Simulation summary

| Crystal | Symmetry | Case | Theory | Remark | Result |
|---|---|---|---|---|---|
| the reactant complex of the gas-phase abstraction Ru(C6H6)(chd) + H → Ru(cyclo[CH2CHCHCHCHCH])(C6H6) + H2 | - | doublet; chd: 1,3-cyclohexadiene | r2SCAN-D4//ωB97X-D3(BJ) | not checked against measurements | ΔH(298 K) relative to separated reactants -77.9 kJ mol⁻¹ |
| amorphous SiO2 with 4.1 OH/nm² | - | reaction O-[C4H12NSi]* + HfCp(OMe)3 → O-Hf(C5H5)(OMe)2* + [C4H12NSi]OMe (HfCp(OMe)3 = (cyclopentadienyl)trimethoxohafnium) at a full inhibitor layer of bis(dimethylamino)dimethylsilane (bound by SiMe2(NMe2)2 + H* → SiC4H12N* + C2H7N; 2.1 per nm²), 1.45 nm² cell | r2SCAN+rVV10 | an unconfirmed saddle; one patch of a glass that a learned potential made; the slab has a lower form | q_Bader of the reacting Si atom at the transition state 3.10 e; q_Bader of the reacting Hf atom at the transition state 2.52 e |
| reaction Mo((CH3)3CNH)(NH)* + H* → Mo(NH)* + (CH3)3CNH2* on Mo/N-terminated β-Mo2N(001) | - | - | harmonic transition-state theory on optB88-vdW//rev-vdW-DF2 | the same calculation in rev-vdW-DF2 missed its lab check on barriers; the program warned about an electronic state; only an estimate, as no saddle converged | 300 °C reverse rate constant per site at unit coverages, log10(k/s⁻¹) 4.8 |
| [MoOCl2(OH)(H2O)2] in water | - | distorted octahedral, doublet | B3LYP-D4/C-PCM with no outer waters | - | length of the O–H bond to the most positive H atom 0.974 Å; zero point energy EZP 178.0 kJ mol⁻¹; molybdenum coordination number (CN) 6 |
| one Ar atom on free-standing graphene with a divacancy whose 4 rim atoms are replaced by N | - | - | rev-vdW-DF2 on r2SCAN+rVV10 geometries | r2SCAN+rVV10 missed its lab check on the few such cases measured; partly strain, at r2SCAN+rVV10's lattice constant | permeation transition-state energy relative to the gas phase 6.01 eV; activation barrier Ea for the physisorbed species to penetrate the sheet 6.13 eV |
| an isolated pair of neutral Ca and Bi atoms | - | lowest electronic state found, head-on collision, by centre-of-mass energy | scalar-relativistic LDA | not checked against measurements | closest-approach distance at 300 eV 0.900 Å; closest-approach distance at 1000 eV 0.647 Å; closest-approach distance at 3000 eV 0.4555 Å |
| TiN(100) (clean surface) | - | reaction RuCp2 → C10H9Ru* + H* (by C-H scission, with the H going to the surface's N; RuCp2 = bis(cyclopentadienyl)ruthenium) at a full inhibitor layer of aniline (bound by aniline → C6H6N* + ½ H2; 4.5 per nm²), 1.78 nm² cell, gas at 10 Pa | transition-state theory on optB88-vdW//r2SCAN+rVV10 | not checked against measurements; from a constrained structure, not a true saddle; its electronic state is in doubt; the final products' energy is unknown; with estimated vibrations | log10 of net reaction events per site per second at 150 °C, disregarding competing reactions -49.1; log10 of net reaction events per site per second at 250 °C, disregarding competing reactions -39.7; log10 of net reaction events per site per second at 350 °C, disregarding competing reactions -33.2 |
| amorphous ternary oxide containing gallium and zinc in a mole ratio of 1 to 2 | - | O atom (bonded to 3 Zn at 1.81 to 1.89 Å), defect-free, quenched sample 1 | LAK on r2SCAN geometries | such values missed their lab check; a learned potential made the glass | ¹⁷O quadrupolar coupling constant C_Q 2.55 MHz |
| amorphous ternary oxide containing indium and zinc in a mole ratio of 1 to 2 | - | O atom (bonded to 1 In and 3 Zn; 3.15 Å from the defect) at an O vacancy (charge +2; the missing O was bonded to 1 In and 3 Zn; nearest metals In at 2.3 Å, Zn at 2.4 Å, Zn at 2.5 Å, Zn at 2.7 Å and Zn at 3.3 Å) | LAK on r2SCAN geometries | such values missed their lab check; a learned potential made the glass | ¹⁷O quadrupolar coupling constant C_Q -1.82 MHz |
| isolated Mg⁰–Zn⁰ atom pair | - | lowest electronic state found, classical scattering by the repulsive part of the potential, by centre-of-mass energy | scalar-relativistic CCSD(T) | not checked against measurements | momentum-transfer cross section at 100 eV 2.90 Å²; momentum-transfer cross section at 300 eV 1.71 Å²; momentum-transfer cross section at 1000 eV 0.822 Å²; momentum-transfer cross section at 3000 eV 0.377 Å² |
| the reaction ZnBr* → Zn* + Br* on Mo(110) | - | - | harmonic transition-state theory on rev-vdW-DF2 | this method missed its lab check on barriers | lg(k_fwd/s⁻¹) at 200 °C 11.9; lg(k_fwd/s⁻¹) at 300 °C 12.0; lg(k_fwd/s⁻¹) at 400 °C 12.0; 300 °C reverse rate constant per site at unit coverages, log10(k/s⁻¹) 6.8 |
| alpha-Ga2O3 | R-3c | Hf on Ga's site, charge +1, no free-carrier scattering, averaged over directions | PBEsol (partly with r2SCAN force constants) + T-matrix and Boltzmann transport | the same calculation in r2SCAN missed its lab check on dopants that give free carriers; the defect's scattering is probably a little low | κ_lat(300 K) at a defect concentration of 1×10¹⁷ cm⁻³ 15.2 W/mK; kL (300 K, defect conc. 1e18 cm⁻³) 15.2 W/mK; 300 K lattice thermal conductivity at a defect density of 1E19 cm-3 14.9 W/mK; κph (T = 300 K, N_def = 1 × 10²⁰ cm⁻³) 12.9 W/mK; κL at 300 K with 1 × 10²¹ defects/cm³ 8.01 W/mK |